compound & case & method & remark & standard deviation of the whole ESR pattern from In, Ga and H hyperfine splittings [mT] & standard deviation of the whole ESR pattern from In, Ga and H hyperfine splittings (without the nucleus that adds most) [mT] & participation ratio of the spin (as a share of a cell of about 170 atoms) \\
\hline
InGaZnO$_4$ (amorphous, quench rate = 270 K/ps) & O vacancy (charge +1; the missing O was bonded to 1 In, 1 Ga and 2 Zn; nearest metals Ga at 1.8 Å, In at 2.1 Å, Zn at 2.3 Å, Zn at 2.5 Å and In at 3.6 Å) & LAK on r2SCAN geometries & not checked against measurements; a learned potential made the glass; this form is never the stable one in HSE06 & 83.8 & 57.1 & 0.056 \\